Simulation summary

Q: What does GGA-PBE give for a (110) slab of cubic ScAg2Al (#225) (9.2-Å-thick slab) (remark: doubtful: it includes the strain energy of another functional's geometry)?
A: The E_surf is 1.14 J/m².

Q: What does PET-OMat-S (machine-learned potential) give for a (110) slab of cubic AlP (15.5-Å-thick slab)?
A: The E_surf is 0.89 J/m².

Task: estimate the GGA-PBEsol result for a (10-10) slab of greenockite (CdS) (3.6-Å-thick slab).
Answer: E_surf 0.32 J/m²

Task: estimate the vdW-DF-cx result for a (001) slab of monoclinic NaSbO2 (#15) (6.6-Å-thick slab) (remark: doubtful: it includes the strain energy of another functional's geometry).
Answer: E_surf 0.61 J/m²

Q: What does DFT-LDA give for a (11-20) slab of rhombohedral In2Ga2AlAs5 (#160) (8.4-Å-thick slab) (remark: doubtful: it includes the strain energy of another functional's geometry)?
A: The E_surf is 0.70 J/m².

Q: What does GGA-PBE give for a (100) slab of orthorhombic ordered Sn0.5Si0.5O2 (#31) (4.5-Å-thick slab) (remark: doubtful: the cell's symmetry or starting geometry may have kept it from a lower structure)?
A: The E_surf is 1.36 J/m².

Task: estimate the MEAM (force field) result for a (111) slab of L12 PtNi3 (8.3-Å-thick slab).
Answer: E_surf 1.61 J/m²

Q: What does PBE+D4 give for a (001) slab of B1 KF (8.1-Å-thick slab)?
A: The E_surf is 0.25 J/m².

Q: What does GGA-PBEsol give for the (110) surface of HfTi2N3 (I4/mmm) (6.5 Å film)?
A: The E_surf is 1.52 J/m².

Task: estimate the DFT-LDA result for a (001) slab of tetragonal NaBH4 (#137) (11.6-Å-thick slab) (remark: doubtful: it includes the strain energy of another functional's geometry).
Answer: E_surf 0.30 J/m²

Q: What does GGA-PBE give for a (110) slab of orthorhombic TiGeSi (#22) (8.5-Å-thick slab)?
A: The E_surf is 1.83 J/m².

Q: What does SevenNet-l3i5 (machine-learned potential) give for a (010) slab of baddeleyite-type TiO2 (9.7-Å-thick slab)?
A: The E_surf is 1.66 J/m².
Experimentally, TiO2 (rutile, P42/mnm) has a mean surface energy of 2.2 J/m² (surface enthalpy).

Q: What does r²SCAN give for a (0001) slab of hexagonal Ti (#191) (12.1-Å-thick slab)?
A: The E_surf is 2.03 J/m².
In experiments on Ti (phase not stated), the mean surface energy is 1.69 J/m² (solid-vapor, at the melting point).

Q: What does SevenNet-0 (machine-learned potential) give for the (11-20) surface of LaCo2Ge (R-3m) (4.0 Å film)?
A: The E_surf is 1.26 J/m².

Q: What does rev-vdW-DF2 give for a (010) slab of monoclinic ordered NbAs1.5P0.5 (#8) (6.7-Å-thick slab) (remark: doubtful: it includes the strain energy of another functional's geometry)?
A: The E_surf is 1.84 J/m².

Q: What does MACE-MPA-0 (machine-learned potential) give for a (010) slab of orthorhombic Sr2CuO3 (#71) (8.0-Å-thick slab)?
A: The E_surf is 0.92 J/m².

Q: What does MACE-MPA-0 (machine-learned potential) give for the (11-20) surface of HfZrCN (R3m) (9.8 Å film)?
A: The E_surf is 2.84 J/m².

Q: What does r²SCAN give for a (11-20) slab of trigonal In2GaAs3 (#156) (4.2-Å-thick slab) (remark: doubtful: it includes the strain energy of another functional's geometry)?
A: The E_surf is 0.46 J/m².

Q: What does GGA-PBE give for the (010) surface of Nb2AsP (Imm2) (3.4 Å film)?
A: The E_surf is 1.79 J/m².

Task: estimate the EAM (force field) result for a (111) slab of Ag (7.0-Å-thick slab).
Answer: E_surf 0.62 J/m²
Experiment gives Ag (Fm-3m) a mean surface energy of 1.12 J/m² (solid at melting point).

Task: estimate the PET-OMAD-S (machine-learned potential) result for a (111) slab of fcc In (8.3-Å-thick slab).
Answer: E_surf 0.38 J/m²
When In (phase not stated) is measured, the mean surface energy is 0.674 J/m² (high temperature, printed temperature unit doubtful).

Q: What does SCAN give for a (010) slab of monoclinic Al2Se3 (#9) (6.7-Å-thick slab) (remark: doubtful: it includes the strain energy of another functional's geometry)?
A: The E_surf is 0.12 J/m².

Q: What does GGA-PBEsol give for a (010) slab of clinosafflorite (CoAs2) (8.7-Å-thick slab)?
A: The E_surf is 1.47 J/m².

Task: estimate the MACE-MPA-0 (machine-learned potential) result for a (100) slab of monoclinic InCu3O2 (#3) (4.6-Å-thick slab).
Answer: E_surf 0.50 J/m²